Simulation summary

* (001)-oriented polar orthorhombic Hf0.5Zr0.5O2 (space group Pca2_1) between short-circuited (110)-oriented molybdenum electrodes, 8 cation planes thick, ordered alloy, bcc Mo strained to fit the film, abrupt single-domain model, polarization counted from cubic fluorite, with 1/2 O removed for each outermost cation at its top interface, polarized toward the top interface: HSE06 band edges on the r²SCAN+rVV10 line-up (remark: this method missed its lab check) conduction-band offset from the electrode Fermi level (P away from the interface) 2.00 eV, φ_Bn at the interface where P points from the film into the electrode 1.40 eV, Φ_p (P pointing away from the interface) 3.76 eV, E_F − E_V at the interface that the polarisation points towards 4.37 eV